Calculated properties

| compound | space group | case | method | remark | result |
|---|---|---|---|---|---|
| diamond cubic elemental silicon | Fd3̄m, #227 | interstitial H (Hᵢ), charge +1 | PBEsol | rough, as it relaxed to another structure than r2SCAN's; that move may be an artifact of one k-point; rough, as its distortion may be an artifact of one k-point | d(H–Si) for the 2 closest Si atoms 1.61 angstrom; d(H–Si) for the 3rd nearest Si atom 2.75 angstrom; distance between H and its 4th closest Si neighbour 2.86 angstrom; distance between H and its 5th closest Si neighbour 2.98 angstrom |
| 3C-carborundum | - | C-site H (HC), neutral, 1 unpaired electron, H relaxed off the site | r2SCAN | - | H–Si distance for the 2 nearest Si atoms among the neighbors of H and of its initial site 1.63 angstrom; H–Si stretching force constant for the 2 nearest Si atoms among the neighbors of H and of its initial site 2.5 eV/Å²; H–Si distance (3rd to 4th nearest Si among the neighbors of H and of its initial site) 2.53 angstrom; H–Si stretching force constant for the 3rd to 4th nearest Si among the neighbors of H and of its initial site 0.8 eV/Å² |